At the Boltzmann equation in PET-MAD, on a structure that the potential relaxed and DFT didn't level, LiRb2TeI [No. 129] (temperature: 300) shows a mean LTC at 300 K (phonon Boltzmann equation, machine-learned force field) of 0.84 W/mK, a MLIP-BTE lattice thermal conductivity κL in the best-conducting direction at 300 K of 1.13 W/mK, a lowest directional lattice thermal conductivity at 300 K from the Boltzmann transport equation with a machine-learning interatomic potential of 0.24 W/mK, a ratio of κL along the most conductive direction to that along the least conductive at 300 K (Boltzmann transport, ML interatomic potential) of 4.67, an isotropic average of κl at 300 K in the absence of isotopic disorder (MLFF-based Boltzmann transport calculation) of 0.84 W/mK and an avg. phonon linewidth/frequency (300 K, BTE, ML potential) of 5.0 %.
At the DFT (r2SCAN) level, Ca(SCN)2 (calcium thiocyanate) [No. 6] shows a crystallographic density Dx of 1.94 g/cm^3 and a cohesion energy of 5.17 eV atom⁻¹.
According to PBEsol with the coupling to phonons, BaNi2Si [Pmmn] has a Sommerfeld constant γ of 5.40 mJ/(mol K²).
At the G0W0@r²SCAN level, Nb2NaRbO6 [No. 99] shows a minimum direct G0W0 band gap (r2SCAN starting point) of 4.36 eV and a r2SCAN-based G0W0 direct–fundamental gap difference of 1.01 eV.
According to DFT (r2SCAN), PbAgBa [No. 187] has an atomic volume of 32.5 Å³/atom.
Measurements on Li2WO6Te (P21/c) find a density of 5.729 g/cm³ (calculated from unit cell). According to r²SCAN+rVV10, Li2WO6Te [No. 146] has a crystallographic density Dx of 6.03 g/cm^3, an energy relative to the most stable decomposition products of 44 meV/atom and a cohesion energy of 5.13 eV atom⁻¹.
According to DFT (r2SCAN), Zn7Sr3Ba2 [No. 189] has an enthalpy of formation of -0.20 eV atom⁻¹.
At the DFT (r2SCAN) level, Li2Si3B2O10 [Fdd2] shows a total magnetic moment per atom of 0.00 μB per atom.
At the DFT (r2SCAN) level, SnInSeCl [No. 31] shows an electron density-of-states effective mass of 0.37 m₀, an electron effective mass in the lightest direction of 0.13 m₀, a m*e along the heaviest axis of 0.50 m₀, an energy separation to the next conduction band at the CBM of 0.82 eV, a hole DOS mass of 0.52 m₀ and a lowest hole effective mass in any crystal direction of 0.10 m₀.
At the a sum over the Fermi surface (r²SCAN on LDA's structure, without spin-orbit coupling) level, ReWTe2 [No. 6] shows a mean plasma frequency of 1.80 eV, a lowest intraband plasma frequency over all polarization directions of 0.21 eV, a ħω_p (largest principal component) of 3.10 eV, an rms Fermi velocity of 4.08 10⁵ m/s, a product of bulk resistivity and electron mean free path of 66.9 10⁻¹⁶ Ω m² and a best-axis ρλ product of 22.9 10⁻¹⁶ Ω m².
At the r²SCAN+D4 level, ZnLuCCl [No. 164] shows an enthalpy of formation of -1.04 eV atom⁻¹.
At the DFT (r2SCAN) level, RhRuBaN [No. 47] shows an enthalpy of formation of -0.09 eV atom⁻¹.
According to DFT (r2SCAN), NaCl-type cerium(III) nitride (remark: the magnetic order is undecided) has a total magnetic moment per atom of 0.34 μB per atom.
At the DFT (r2SCAN) level, VTaH4 [No. 156] shows a crystallographic density Dx of 9.29 g/cm^3, an energy relative to the most stable decomposition products of 71 meV/atom, a cohesion energy of 3.81 eV atom⁻¹ and a Fermi-level density of states of 0.22 per eV per atom.
At the DFT (r2SCAN) level, Zr4N3S [No. 194] shows a crystallographic density Dx of 6.79 g/cm^3, a cohesion energy of 6.88 eV atom⁻¹ and a Fermi-level density of states of 0.31 per eV per atom.
At the r²SCAN with independent particles and G0W0's gap, at long wavelengths level, Ba2MgMoO6 [Fm-3m] (gap: G0W0, wavelength: 589, thickness: 500) shows a long-wavelength refractive index (IPA) of 2.16 and a long-wavelength birefringence in the independent-particle approximation of 0.000.